An O atom (neighbours Zn at 1.94 Å (which has 4 O), Zn at 2.00 Å (4 O), Zn at 2.01 Å (4 O), Zn at 2.04 Å (4 O); 2.44 Å from the defect) at interstitial H (charge 0; as H on metal; nearest metals Zn at 1.7 Å, Zn at 1.8 Å, Zn at 2.9 Å, Zn at 3.2 Å and Zn at 3.2 Å) in amorphous In-Zn oxide (In:Zn = 1:5) was studied in DFT-r2SCAN (remark: a learned potential made the glass; this form is never the stable one in HSE06), where its ¹⁷O isotropic hyperfine coupling constant equals -51.0 MHz, its ¹⁷O hyperfine tensor eigenvalue closest to zero equals -25.0 MHz, its intermediate-magnitude ¹⁷O A-tensor principal component equals -25.0 MHz and its ¹⁷O hyperfine principal value (largest in magnitude) equals -104 MHz. An O atom (neighbours Ga at 1.95 Å (which has 4 O), Zn at 2.01 Å (4 O), Zn at 2.11 Å (4 O), In at 2.21 Å (6 O); 2.56 Å from the defect) at interstitial H (charge 0; as H on metal; nearest metals Zn at 1.6 Å, Ga at 2.5 Å, Zn at 2.8 Å, Ga at 3.0 Å and In at 3.2 Å) in amorphous indium gallium zinc oxide with an atomic ratio of In:Ga:Zn = 1:3:2 was studied in LAK on r²SCAN geometries (remark: a learned potential made the glass; the structure isn't a minimum in HSE06; this form is never the stable one in HSE06), where its ¹⁷O isotropic hyperfine coupling constant equals -61.0 MHz, its ¹⁷O hyperfine tensor eigenvalue closest to zero equals -38.0 MHz, its intermediate-magnitude ¹⁷O A-tensor principal component equals -38.0 MHz and its ¹⁷O hyperfine principal value (largest in magnitude) equals -108 MHz. An O atom (neighbours Zn at 1.91 Å (which has 3 O), Zn at 1.97 Å (4 O), Zn at 1.99 Å (4 O), In at 2.42 Å (6 O); 2.49 Å from the defect) at an O vacancy holding two H (charge +1; as two H on metals; the missing O was bonded to 2 In and 2 Zn; nearest metals Zn at 1.8 Å, Zn at 2.4 Å, In at 2.5 Å, In at 2.6 Å and Zn at 2.7 Å) in indium zinc oxide (amorphous, 1 In per 3 Zn) was studied in LAK on r²SCAN geometries (remark: a learned potential made the glass; the structure isn't a minimum in HSE06; this form is never the stable one in HSE06), where its ¹⁷O isotropic hyperfine coupling constant equals -32.6 MHz, its ¹⁷O hyperfine tensor eigenvalue closest to zero equals -8.9 MHz, its intermediate-magnitude ¹⁷O A-tensor principal component equals -9.2 MHz and its ¹⁷O hyperfine principal value (largest in magnitude) equals -79.8 MHz. An O atom (neighbours Ga at 1.84 Å (which has 3 O), Ga at 1.94 Å (5 O), Ga at 2.04 Å (5 O); 3.88 Å from the defect) at an O vacancy holding one H (charge 0; as H on metal; the missing O was bonded to 3 In and 1 Ga; nearest metals Ga at 1.8 Å, In at 2.2 Å, In at 2.4 Å, In at 2.8 Å and Ga at 3.0 Å) in amorphous In-Ga oxide (In:Ga = 1:2) was studied in LAK on r²SCAN geometries (remark: not checked against measurements; a learned potential made the glass; this form is never the stable one in HSE06), where its ¹⁷O isotropic hyperfine coupling constant equals -70.0 MHz, its ¹⁷O hyperfine tensor eigenvalue closest to zero equals -54.0 MHz, its intermediate-magnitude ¹⁷O A-tensor principal component equals -54.0 MHz and its ¹⁷O hyperfine principal value (largest in magnitude) equals -103 MHz. An O atom (neighbours Ga at 1.79 Å (which has 3 O), Zn at 1.90 Å (4 O), In at 2.08 Å (6 O); 3.0 Å from the defect) at an O vacancy (charge +1; the missing O was bonded to 1 In, 1 Ga and 2 Zn; nearest metals Ga at 1.8 Å, In at 2.3 Å, Zn at 2.3 Å, Zn at 2.5 Å and Zn at 3.4 Å) in amorphous In-Ga-Zn oxide (In:Ga:Zn = 4:1:1) was studied in DFT-r2SCAN (remark: not checked against measurements; a learned potential made the glass; it may ionize in a larger cell; this form is never the stable one in HSE06), where its ¹⁷O isotropic hyperfine coupling constant equals -51.3 MHz, its ¹⁷O hyperfine tensor eigenvalue closest to zero equals -42.4 MHz, its intermediate-magnitude ¹⁷O A-tensor principal component equals -42.9 MHz and its ¹⁷O hyperfine principal value (largest in magnitude) equals -68.6 MHz. An O atom (neighbours Zn at 1.89 Å (which has 3 O), Ga at 1.92 Å (4 O), Zn at 2.07 Å (4 O); 2.4 Å from the defect) at an O vacancy (charge +1; the missing O was bonded to 1 Ga and 2 Zn; nearest metals Zn at 1.7 Å, Ga at 1.9 Å, Zn at 2.1 Å, Ga at 3.1 Å and Ga at 3.4 Å) in gallium zinc oxide (amorphous, 1 Ga per 1 Zn) was studied in DFT-r2SCAN (remark: not checked against measurements; a learned potential made the glass; this form is never the stable one in HSE06), where its ¹⁷O isotropic hyperfine coupling constant equals -40.4 MHz, its ¹⁷O hyperfine tensor eigenvalue closest to zero equals -32.9 MHz, its intermediate-magnitude ¹⁷O A-tensor principal component equals -33.0 MHz and its ¹⁷O hyperfine principal value (largest in magnitude) equals -55.4 MHz. An O atom (neighbours In at 2.10 Å (which has 5 O), In at 2.12 Å (5 O), In at 2.24 Å (6 O), In at 2.49 Å (5 O); 2.94 Å from the defect) at an O vacancy (charge +1; the missing O was bonded to 3 In; nearest metals In at 2.1 Å, In at 2.4 Å, In at 3.2 Å, In at 3.3 Å and Ga at 3.5 Å) in amorphous indium gallium zinc oxide with an atomic ratio of In:Ga:Zn = 3:2:1 was studied in LAK on r²SCAN geometries (remark: not checked against measurements; a learned potential made the glass; it may ionize in a larger cell; this form is never the stable one in HSE06), where its ¹⁷O isotropic hyperfine coupling constant equals -82.0 MHz, its ¹⁷O hyperfine tensor eigenvalue closest to zero equals -78.0 MHz, its intermediate-magnitude ¹⁷O A-tensor principal component equals -78.0 MHz and its ¹⁷O hyperfine principal value (largest in magnitude) equals -92.0 MHz. Within LAK on r²SCAN geometries, an O atom (neighbours Ga at 1.82 Å (which has 3 O), Ga at 1.85 Å (5 O), Ga at 2.06 Å (5 O); 3.77 Å from the defect) at interstitial H (charge 0; as a hydroxyl; nearest metals Ga at 2.4 Å, Ga at 2.6 Å, Ga at 2.6 Å, Ga at 3.2 Å and Ga at 3.2 Å) in amorphous-phase Ga2O3 (remark: not checked against measurements; a learned potential made the glass; this form is never the stable one in HSE06) is found to have a ¹⁷O isotropic hyperfine coupling constant of -70.5 MHz, a ¹⁷O hyperfine tensor eigenvalue closest to zero of -60.3 MHz, an intermediate-magnitude ¹⁷O A-tensor principal component of -60.6 MHz and a ¹⁷O hyperfine principal value (largest in magnitude) of -90.6 MHz. Within DFT-r2SCAN, an O atom (neighbours Ga at 1.81 Å (which has 3 O), Zn at 2.06 Å (4 O), In at 2.19 Å (5 O); 2.81 Å from the defect) at an O vacancy (charge +1; the missing O was bonded to 1 In, 1 Ga and 2 Zn; nearest metals Ga at 1.8 Å, Zn at 2.1 Å, Zn at 2.1 Å, In at 2.7 Å and In at 3.2 Å) in amorphous-phase InGaZnO4 (remark: not checked against measurements; a learned potential made the glass; this form is never the stable one in HSE06) is found to have a ¹⁷O isotropic hyperfine coupling constant of -55.0 MHz, a ¹⁷O hyperfine tensor eigenvalue closest to zero of -38.6 MHz, an intermediate-magnitude ¹⁷O A-tensor principal component of -39.4 MHz and a ¹⁷O hyperfine principal value (largest in magnitude) of -86.9 MHz. An O atom (neighbours Zn at 1.94 Å (which has 4 O), Zn at 1.95 Å (4 O), In at 2.19 Å (6 O), In at 2.23 Å (6 O); 4.45 Å from the defect) at interstitial H (charge 0; as H on metal; nearest metals Zn at 1.7 Å, In at 1.8 Å, Zn at 2.7 Å, Ga at 3.3 Å and In at 3.4 Å) in amorphous indium gallium zinc oxide with an atomic ratio of In:Ga:Zn = 1:1:2 was studied in HSE06 on r²SCAN geometries (remark: a learned potential made the glass; the structure isn't a minimum in HSE06; this form is never the stable one in HSE06), where its ¹⁷O isotropic hyperfine coupling constant equals -4.0 MHz, its ¹⁷O hyperfine tensor eigenvalue closest to zero equals 14.7 MHz, its intermediate-magnitude ¹⁷O A-tensor principal component equals 14.9 MHz and its ¹⁷O hyperfine principal value (largest in magnitude) equals -41.6 MHz. Within HSE06 on r²SCAN geometries, an O atom (neighbours Zn at 2.11 Å (which has 4 O), In at 2.12 Å (5 O), In at 2.15 Å (5 O), In at 2.22 Å (6 O); 3.47 Å from the defect) at an O vacancy (charge +1; the missing O was bonded to 3 In and 1 Zn; nearest metals Zn at 1.8 Å, In at 2.1 Å, In at 2.1 Å, In at 2.9 Å and In at 3.1 Å) in indium zinc oxide (amorphous, 1 In per 1 Zn) (remark: not checked against measurements; a learned potential made the glass; it may ionize in a larger cell; this form is never the stable one in HSE06) is found to have a ¹⁷O isotropic hyperfine coupling constant of -47.7 MHz, a ¹⁷O hyperfine tensor eigenvalue closest to zero of -38.2 MHz, an intermediate-magnitude ¹⁷O A-tensor principal component of -38.3 MHz and a ¹⁷O hyperfine principal value (largest in magnitude) of -66.6 MHz. An O atom (neighbours Ga at 1.81 Å (which has 4 O), Zn at 1.89 Å (3 O), Zn at 1.96 Å (4 O); 3.1 Å from the defect) at an O vacancy (charge +1; the missing O was bonded to 2 Ga and 1 Zn; nearest metals Zn at 1.9 Å, Ga at 2.1 Å, Ga at 2.3 Å, Ga at 3.5 Å and Zn at 3.8 Å) in amorphous Ga-Zn oxide (Ga:Zn = 2:1) was studied in DFT-r2SCAN (remark: not checked against measurements; a learned potential made the glass; this form is never the stable one in HSE06), where its ¹⁷O isotropic hyperfine coupling constant equals -53.7 MHz, its ¹⁷O hyperfine tensor eigenvalue closest to zero equals -43.3 MHz, its intermediate-magnitude ¹⁷O A-tensor principal component equals -43.6 MHz and its ¹⁷O hyperfine principal value (largest in magnitude) equals -74.2 MHz. An O atom (neighbours Ga at 1.86 Å (which has 4 O), Zn at 1.92 Å (4 O), Zn at 2.15 Å (4 O), Zn at 2.27 Å (4 O); 2.61 Å from the defect) at an O vacancy (charge +1; the missing O was bonded to 4 Zn; nearest metals Zn at 1.7 Å, Zn at 2.1 Å, Zn at 2.1 Å, Zn at 2.6 Å and Zn at 3.2 Å) in amorphous Ga-Zn oxide (Ga:Zn = 1:2) was studied in HSE06 on r²SCAN geometries (remark: not checked against measurements; a learned potential made the glass; this form is never the stable one in HSE06), where its ¹⁷O isotropic hyperfine coupling constant equals -99.0 MHz, its ¹⁷O hyperfine tensor eigenvalue closest to zero equals -92.0 MHz, its intermediate-magnitude ¹⁷O A-tensor principal component equals -92.0 MHz and its ¹⁷O hyperfine principal value (largest in magnitude) equals -113 MHz. An O atom (neighbours Zn at 2.03 Å (which has 4 O), In at 2.08 Å (4 O), In at 2.25 Å (4 O), In at 2.31 Å (6 O); 2.71 Å from the defect) at an O vacancy (charge +1; the missing O was bonded to 2 In, 1 Ga and 1 Zn; nearest metals In at 1.9 Å, Zn at 2.2 Å, Ga at 2.3 Å, In at 2.8 Å and Zn at 3.7 Å) in amorphous indium gallium zinc oxide with an atomic ratio of In:Ga:Zn = 2:1:3 was studied in LAK on r²SCAN geometries (remark: not checked against measurements; a learned potential made the glass; this form is never the stable one in HSE06), where its ¹⁷O isotropic hyperfine coupling constant equals -64.4 MHz, its ¹⁷O hyperfine tensor eigenvalue closest to zero equals -53.0 MHz, its intermediate-magnitude ¹⁷O A-tensor principal component equals -53.5 MHz and its ¹⁷O hyperfine principal value (largest in magnitude) equals -86.9 MHz. Within HSE06 on r²SCAN geometries, an O atom (neighbours Ga at 1.78 Å (which has 3 O), Zn at 2.00 Å (4 O), In at 2.11 Å (5 O); 2.96 Å from the defect) at an O vacancy (charge +1; the missing O was bonded to 1 In, 1 Ga and 2 Zn; nearest metals Ga at 1.9 Å, Zn at 2.0 Å, Zn at 2.4 Å, In at 2.6 Å and In at 3.4 Å) in amorphous In-Ga-Zn oxide (In:Ga:Zn = 3:1:2) (remark: not checked against measurements; a learned potential made the glass; this form is never the stable one in HSE06) is found to have a ¹⁷O isotropic hyperfine coupling constant of -52.3 MHz, a ¹⁷O hyperfine tensor eigenvalue closest to zero of -36.7 MHz, an intermediate-magnitude ¹⁷O A-tensor principal component of -37.5 MHz and a ¹⁷O hyperfine principal value (largest in magnitude) of -82.8 MHz. An O atom (neighbours Zn at 1.88 Å (which has 4 O), Zn at 1.94 Å (4 O), Zn at 2.00 Å (4 O), In at 2.20 Å (6 O); 2.39 Å from the defect) at interstitial H (charge 0; as H on metal; nearest metals Zn at 1.7 Å, In at 2.3 Å, In at 2.5 Å, In at 3.1 Å and Zn at 3.2 Å) in amorphous indium gallium zinc oxide with an atomic ratio of In:Ga:Zn = 5:1:6 was studied in DFT-r2SCAN (remark: a learned potential made the glass; the structure isn't a minimum in HSE06; this form is never the stable one in HSE06), where its ¹⁷O isotropic hyperfine coupling constant equals -28.8 MHz, its ¹⁷O hyperfine tensor eigenvalue closest to zero equals -10.9 MHz, its intermediate-magnitude ¹⁷O A-tensor principal component equals -11.0 MHz and its ¹⁷O hyperfine principal value (largest in magnitude) equals -64.4 MHz. Within HSE06 on r²SCAN geometries, an O atom (neighbours Ga at 1.84 Å (which has 3 O), Ga at 1.86 Å (4 O), Zn at 2.03 Å (4 O); 2.85 Å from the defect) at an O vacancy (charge +1; the missing O was bonded to 2 Ga and 2 Zn; nearest metals Ga at 1.8 Å, Ga at 1.9 Å, Zn at 2.5 Å, Zn at 2.7 Å and Zn at 3.3 Å) in amorphous In-Ga-Zn oxide (In:Ga:Zn = 1:1:4) (remark: not checked against measurements; a learned potential made the glass; it may ionize in a larger cell; this form is never the stable one in HSE06) is found to have a ¹⁷O isotropic hyperfine coupling constant of -56.3 MHz, a ¹⁷O hyperfine tensor eigenvalue closest to zero of -48.1 MHz, an intermediate-magnitude ¹⁷O A-tensor principal component of -48.4 MHz and a ¹⁷O hyperfine principal value (largest in magnitude) of -72.3 MHz. Within DFT-r2SCAN, an O atom (neighbours Ga at 1.82 Å (which has 4 O), Ga at 1.87 Å (4 O), Ga at 2.00 Å (4 O); 2.22 Å from the defect) at an O vacancy (charge +1; the missing O was bonded to 2 Ga and 1 Zn; nearest metals Ga at 1.8 Å, Ga at 2.1 Å, Zn at 2.4 Å, Ga at 2.8 Å and Ga at 3.2 Å) in gallium zinc oxide (amorphous, 5 Ga per 1 Zn) (remark: not checked against measurements; a learned potential made the glass; this form is never the stable one in HSE06) is found to have a ¹⁷O isotropic hyperfine coupling constant of -103 MHz, a ¹⁷O hyperfine tensor eigenvalue closest to zero of -92.0 MHz, an intermediate-magnitude ¹⁷O A-tensor principal component of -92.0 MHz and a ¹⁷O hyperfine principal value (largest in magnitude) of -126 MHz. Within LAK on r²SCAN geometries, an O atom (neighbours Ga at 1.87 Å (which has 4 O), In at 2.07 Å (5 O), In at 2.09 Å (3 O); 3.29 Å from the defect) at an O vacancy (charge +1; the missing O was bonded to 3 In; nearest metals In at 1.7 Å, In at 2.2 Å, In at 2.3 Å, In at 3.2 Å and In at 3.6 Å) in amorphous In-Ga-Zn oxide (In:Ga:Zn = 10:1:1) (remark: not checked against measurements; a learned potential made the glass; this form is never the stable one in HSE06) is found to have a ¹⁷O isotropic hyperfine coupling constant of -35.4 MHz, a ¹⁷O hyperfine tensor eigenvalue closest to zero of -25.9 MHz, an intermediate-magnitude ¹⁷O A-tensor principal component of -26.2 MHz and a ¹⁷O hyperfine principal value (largest in magnitude) of -54.1 MHz. An O atom (neighbours Zn at 1.91 Å (which has 4 O), Zn at 1.96 Å (4 O), Zn at 2.01 Å (4 O), Zn at 2.02 Å (4 O); 3.06 Å from the defect) at an O vacancy (charge +1; the missing O was bonded to 4 Zn; nearest metals Zn at 2.0 Å, Zn at 2.0 Å, Zn at 2.1 Å, Zn at 2.2 Å and Zn at 2.8 Å) in gallium zinc oxide (amorphous, 1 Ga per 5 Zn) was studied in LAK on r²SCAN geometries (remark: not checked against measurements; a learned potential made the glass; it may ionize in a larger cell; this form is never the stable one in HSE06), where its ¹⁷O isotropic hyperfine coupling constant equals -51.8 MHz, its ¹⁷O hyperfine tensor eigenvalue closest to zero equals -45.2 MHz, its intermediate-magnitude ¹⁷O A-tensor principal component equals -45.5 MHz and its ¹⁷O hyperfine principal value (largest in magnitude) equals -64.8 MHz. Within HSE06 on r²SCAN geometries, an O atom (neighbours Ga at 1.81 Å (which has 5 O), Ga at 1.89 Å (3 O), Ga at 2.09 Å (5 O); 3.28 Å from the defect) at an O vacancy holding one H (charge 0; as H on metal; the missing O was bonded to 3 Ga; nearest metals Ga at 1.9 Å, Ga at 1.9 Å, Ga at 2.0 Å, Ga at 3.1 Å and Ga at 3.6 Å) in amorphous In-Ga oxide (In:Ga = 1:5) (remark: not checked against measurements; a learned potential made the glass; this form is never the stable one in HSE06) is found to have a ¹⁷O isotropic hyperfine coupling constant of -29.6 MHz, a ¹⁷O hyperfine tensor eigenvalue closest to zero of -19.3 MHz, an intermediate-magnitude ¹⁷O A-tensor principal component of -19.8 MHz and a ¹⁷O hyperfine principal value (largest in magnitude) of -49.6 MHz. Within LAK on r²SCAN geometries, an O atom (neighbours Ga at 1.95 Å (which has 3 O), Ga at 1.96 Å (4 O), In at 2.20 Å (5 O), Zn at 2.20 Å (5 O); 2.54 Å from the defect) at an O vacancy (charge +1; the missing O was bonded to 1 In, 2 Ga and 1 Zn; nearest metals Ga at 1.7 Å, Zn at 2.0 Å, Ga at 2.3 Å, In at 2.4 Å and Ga at 3.5 Å) in amorphous indium gallium zinc oxide with an atomic ratio of In:Ga:Zn = 1:4:1 (remark: not checked against measurements; a learned potential made the glass; this form is never the stable one in HSE06) is found to have a ¹⁷O isotropic hyperfine coupling constant of -56.7 MHz, a ¹⁷O hyperfine tensor eigenvalue closest to zero of -45.3 MHz, an intermediate-magnitude ¹⁷O A-tensor principal component of -45.8 MHz and a ¹⁷O hyperfine principal value (largest in magnitude) of -78.8 MHz. Within LAK on r²SCAN geometries, an O atom (neighbours Ga at 1.82 Å (which has 4 O), Ga at 1.90 Å (3 O), In at 2.14 Å (4 O); 2.92 Å from the defect) at an O vacancy (charge +1; the missing O was bonded to 3 Ga; nearest metals Ga at 1.9 Å, Ga at 2.1 Å, Ga at 2.3 Å, Ga at 3.3 Å and In at 3.4 Å) in indium gallium oxide (amorphous, 1 In per 1 Ga) (remark: not checked against measurements; a learned potential made the glass; the structure isn't a minimum in HSE06; it may ionize in a larger cell; this form is never the stable one in HSE06) is found to have a ¹⁷O isotropic hyperfine coupling constant of -70.1 MHz, a ¹⁷O hyperfine tensor eigenvalue closest to zero of -61.9 MHz, an intermediate-magnitude ¹⁷O A-tensor principal component of -62.0 MHz and a ¹⁷O hyperfine principal value (largest in magnitude) of -86.4 MHz. Within DFT-r2SCAN, an O atom (neighbours Ga at 1.84 Å (which has 3 O), In at 2.21 Å (6 O), In at 2.23 Å (5 O); 2.9 Å from the defect) at an O vacancy (charge +1; the missing O was bonded to 1 In, 1 Ga and 1 Zn; nearest metals Ga at 1.6 Å, In at 2.3 Å, Zn at 2.6 Å, Ga at 3.4 Å and Zn at 3.5 Å) in amorphous In-Ga-Zn oxide (In:Ga:Zn = 2:1:1) (remark: not checked against measurements; a learned potential made the glass; this form is never the stable one in HSE06) is found to have a ¹⁷O isotropic hyperfine coupling constant of -35.9 MHz, a ¹⁷O hyperfine tensor eigenvalue closest to zero of -24.5 MHz, an intermediate-magnitude ¹⁷O A-tensor principal component of -24.9 MHz and a ¹⁷O hyperfine principal value (largest in magnitude) of -58.3 MHz.